Calculated properties

r2SCAN on r2SCAN+rVV10 geometries predicts that the reaction Si-O + HF → Si-F + H-O of one molecule with one Si-O bond in a-SiO2 (normal density, bond-switching model) (at one 1.62 Å bond picked as typical, with the attacked Si bonded to 4 O, and the leaving O to 2 Si at an angle of 157° to the bond) (remark: barely checked against measurements; the glass is a bond-switching model; probably about 0.2 eV too low, to judge by coupled cluster on molecules) has a relative TS energy ΔE_TS (w.r.t. the gas-phase reactant and guest-free glass) of 1.36 eV and an activation barrier ΔE‡ referenced to the molecule's most stable precursor state at the bond of 1.57 eV.